Simulation summary

At the DFT-PBEsol level, a rock-salt LaSe(110) slab [Fm-3m] (10.6 Å thick) shows a surface formation energy of 1.01 J/m^2.

At the DFT-PBE level, a slab cut parallel to the (001) plane of In (roughly 12 Å in thickness, outermost In sites occupied by Au) (remark: doubtful) shows a DOS within ~0.2 eV of EF of 0.534 states/eV per atom.

At the revPBE+D3 level, ordered Na2Mg0.5Zn0.5SiO4 [P1] (remark: doubtful: it includes the strain energy of another functional's geometry) shows a mixing energy relative to Na2MgSiO4 and Na2ZnSiO4 in the Pc structure of 0.008 meV atom⁻¹.

According to DFT-PBEsol, neutral H_i in InAl2As2Sb [Imm2] (periodic cell with 30 atoms) (remark: doubtful) has a total spin moment ms of the cell of 0.101 Bohr magnetons and a maximum local spin moment of 0.002 Bohr magnetons.

According to PET-MAD-S 1.6 (machine-learned potential), YInSc4N6 [Cmmm] has a volume of 12.2 A^3/atom.

According to PBE+D3(BJ), a 2D sheet of NbSe2 [P63/mmc] (3 layers thick) has a DOS within ~0.2 eV of EF of 0.892 states/eV per atom.

At the TPSS level, an ordered AlAs0.25Sb0.75(010) slab [Cm] (6.4 Å thick) (remark: doubtful: it includes the strain energy of another functional's geometry) shows a surface formation energy of 0.59 J/m^2.

At the PET-OMat-S (machine-learned potential) level, In substituting for Ga (site 5 of 5) in Ga5AlSb6 [P1] (1 in 10) shows a substitution energy of 0.18 eV.

According to DFT-PBEsol, LuScOs4 [P63mc] has a volume of 16.7 A^3/atom.

According to r2SCAN+D3(BJ), Ge3C2S2 [P3] (remark: doubtful: the cell's symmetry or starting geometry may have kept it from a lower structure) has a DOS within ~0.4 eV of EF of 0.157 states/eV per atom.

At the MACE-MPA-0 (machine-learned potential) level, neutral H_i in ordered Ta0.5Nb0.5C [R-3m] (28-site supercell, all Δμ = 0 relative to the elemental phases) shows an E_form of 1.17 eV.

According to DFT-PBE, a MgSiP2(10-10) slab [R-3m] (4.1 Å thick) has an electron work function of 4.91 eV.

According to PBE+D3(BJ), Hf3Zr4TaS16 [P3m1] has a DOS within ~0.4 eV of EF of 0.132 states/eV per atom and a mixing energy relative to HfZrS4 and ZrTaS4 in the P-3m1 structure of 5.880 meV atom⁻¹.

According to HSE06@PBE, an α-quartz GeO2(0001) slab (5.6 Å thick) has a CBM depth below vacuum of 5.38 eV.

At the DFT (LDA) level, ordered Mg0.25Cd0.25Zn0.5O [Amm2] shows a conduction-band effective mass of 0.16 m_0.

At the RPBE level, ordered Si0.5Sn0.5 [Pmma] shows a DOS within ~0.4 eV of EF of 0.100 states/eV per atom.